Computed values

Formula, Space group, System, Functional, Remark, Gallium-69 hyperfine parameter along the principal axis of weakest coupling [MHz], ⁶⁹Ga principal hyperfine coupling constant (second largest in magnitude) [MHz], Principal value of A(⁶⁹Ga) with the greatest magnitude [MHz]
β-gallia, -, "carbon–lithium complex (C_O–Li_Ga), charge +1, spin 1/2, on the Ga site with 6 O at a mean 2.00 Å and the O site with 4 Ga at a mean 2.01 Å, about Cs symmetry, nucleus: Ga with 5 O at 1.91 to 2.00 Å, 3.41 Å from the atom with the most spin, mean of 2 alike", HSE06, this charge is never the stable one; the isotropic part lacks core polarization, 19.3, 19.5, 24.0
wurtzite GaN, P63mc, "S on N's site next to a vacancy of Ga, charge +1, spin 3/2, about C3v symmetry, nucleus: Ga with 4 N at 1.94 to 1.95 Å, 3.49 Å from the atom with the most spin, mean of 3 alike", HSE06, the ground state is unsure; the isotropic part lacks core polarization, -1.94, -2.45, -2.58